Simulation summary

r²SCAN+SOC run on K₂Cd₂SSe₂ [C2/m] finished: calculated band gap = 1.8 eV
HSE06 run on V₂Mn₃ [Fmmm] finished: calculated band gap = 0.0 eV